Computed values

- ordered AlSb₀.₅As₀.₅ [P4̄m2, #115], B_Sb, an ordered alloy: HSE06 nearest-neighbor B-Al distance (charge state 0) 2.14 Å, Δr(B) from the lattice site, q = 0 0.14 Å, nearest-neighbor B-Al distance (charge state -1) 2.13 Å, Δr(B) from the lattice site, q = -1 0.09 Å, nearest-neighbor B-Al distance (charge state -2) 2.09 Å, Δr(B) from the lattice site, q = -2 0.00 Å